Computed values

rutile SnO2 (space group P42/mnm)
functional: mBEEF
calculated largest spacing between adjacent energy levels near the Fermi level: 1.674 eV
calculated ε(lowest unoccupied) − ε(highest occupied): 1.674 eV
experimental value: band gap 3.5 eV (rutile)

Cu2Al2S3Te (space group C2)
functional: HSE06 hybrid DFT
calculated largest spacing between adjacent energy levels near the Fermi level: 2.441 eV
calculated ε(lowest unoccupied) − ε(highest occupied): 2.441 eV